According to r2SCAN+U+rVV10, BiCoGeO5 (P21/c, no. 14) has a ΔH_f of -1.5 eV per atom.
At the r2SCAN+U level, ZnPtCrO3 (R-3m, no. 166) shows a ΔH_f of -1.6 eV per atom.